First-principles data

HSE06@PBE run on bismuth(III) sulfide, atomically thin sheet finished: calculated band gap = 1.75 eV
hybrid DFT (HSE06) run on BiScSe₂Te, atomically thin sheet, bilayer, one layer rotated by 180°, Te over deeper-lying Se finished: calculated band gap = 0.26 eV